Calculated properties

When open-framework elemental silicon (Si24) (-2.25% biaxial (001) strain at constant perpendicular cell length) is calculated with PET-OMat-S (machine-learned potential), the lowest optical phonon at the zone centre (negative if imaginary) is 51.80 cm⁻¹.
We ran GFN1-xTB (tight binding) on trigonal Ge₁₁Si [P3m1, No. 156] and found that its lowest optical phonon at the zone centre (negative if imaginary) is 34.32 cm⁻¹.
We ran PET-OMat-S (machine-learned potential) on a sheet of CdBrI (-0.8% biaxial strain in its plane) and found that its lowest optical phonon at the zone centre (negative if imaginary) is 55.90 cm⁻¹.
When cubic LiMgPtSn [F4̄3m, No. 216] is calculated with vdW-DF-cx, the lowest optical phonon at the zone centre (negative if imaginary) is 118.8 cm⁻¹.